[r2SCAN ΔSCF] a-InGaZnO4 (cooling rate 270 K/ps), Zn atom (neighbours O at 1.97, 2.01 and 2.01 Å; H at 1.80 Å; nearest metal Ga at 2.78 Å; 1.8 Å from the defect) at an O vacancy holding one H (charge +1; as H on metal; the missing O was bonded to 1 In, 1 Ga and 1 Zn; nearest metals Ga at 1.8 Å, Zn at 1.9 Å, In at 2.2 Å, Zn at 3.2 Å and Ga at 3.2 Å) (remark: not checked against measurements; a learned potential made the glass; without the cell's charged background, about 0.2 eV higher per unit of positive charge): core-level Zn 2p binding-energy shift (relative to its element's mean in the defect-free film) = 0.44 eV